## C14S4F8 (space group P21/c), (20-3) surface
r²SCAN+D4 results
surface energy σ: 0.08 J m-2

## B2 VMn
r2SCAN results
total magnetic moment per atom: 0.10 Bohr magnetons per atom

## Hg2Cd2TeSe3 (space group C2)
G0W0@r²SCAN (with r²SCAN's spin-orbit coupling added) results
calculated direct QP gap (G₀W₀+SOC): 0.44 eV
smallest vertical gap minus band gap by single-shot GW including spin-orbit effects: 0.00 eV

## K2Ni3F8 (space group #14)
r²SCAN+U results
remark: the magnetic order is undecided
total magnetic moment per atom: 0.46 Bohr magnetons per atom

## TaMnCo4 (space group F-43m)
r²SCAN+DMFT at 600 K with a fixed double counting results
magnetic-ion contribution to the states at the poorer edge of the DMFT gap (0 if there is no gap or a wide band sets it): 0.00 %

## Zn2Si2AsP3 (space group C2)
HSE06 results
calculated band gap: 1.90 eV

## chalcopyrite CdSnP2 (space group I-42d), (101) surface
r2SCAN results
surface energy σ: 0.69 J m-2

## SrBe2P2 (space group #139)
LAK results
average volume per atom: 17.1 Å^3/atom

## SnTe5 (space group #164)
HSE06 results
calculated band gap: 0.00 eV

## α-BaTi(PO4)2
r2SCAN results
total magnetic moment per atom: 0.00 Bohr magnetons per atom

## Ga4GeSb2Se (space group I-42m)
r2SCAN results
G: 34 GPa
Young's modulus: 85 GPa

## MnFe3Co4 (space group #229)
r2SCAN results
theoretical density: 8.27 g/cm3
energy above the lowest-energy combination of other phases: -2 meV/atom
energy of cohesion: 4.75 eV per atom
Fermi-level density of states: 0.17 per eV per atom

## Ba3Ni7B2 (space group #166)
r2SCAN results
average volume per atom: 15.6 Å^3/atom

## Rb3BS3(10-2) (space group #14)
r²SCAN+rVV10 results
valence band maximum below the vacuum level: 3.62 eV

## Ba2CaRh (space group #71)
r2SCAN results
B_0: 14 GPa

## Ca2TiSnGe2O10 (space group #2)
G0W0 with the Bethe-Salpeter equation (from r²SCAN) results
calculated optical bandgap at the G0W0/BSE level: 4.12 eV
G0W0-BSE energy of the first direct exciton: 4.17 eV
calculated excitonic binding energy entering the optical bandgap: 1.55 eV